{"formula": "NiCl2", "case": "sheet, -1.2% biaxial strain in its plane", "xc": "DFT (PBEsol)", "mean distance to the closest neighbouring atom [Å]": 2.347, "thickness between the outermost atoms [Å]": 2.616, "shortest Ni nearest-neighbour distance [Å]": 2.347, "maximum first-shell Ni–neighbour separation r_max [Å]": 2.347}